Simulation summary

crystal & space group & functional & maximum local moment m$_{max}$ [μ_B] & energy of the lowest non-ferromagnetic order relative to the ferromagnetic state [meV per magnetic atom] \\
\hline
triclinic Cu$_5$AuGe$_5$BO$_{18}$ & P1, triclinic & r²SCAN+U & 0.70 & -21.1 \\